Computed values

tetragonal CdGaAlSe₄ (I-4) by G₀W₀@r²SCAN -> smallest direct quasiparticle gap from G0W0 on top of r2SCAN 3.13 eV, energy difference between the lowest direct and fundamental quasiparticle gaps (G₀W₀, r²SCAN starting point) 0.00 eV
monoclinic AcSe₂ (P2₁/c), start: r²SCAN by G₀W₀@r²SCAN -> smallest direct quasiparticle gap from G0W0 on top of r2SCAN 2.01 eV, energy difference between the lowest direct and fundamental quasiparticle gaps (G₀W₀, r²SCAN starting point) 0.64 eV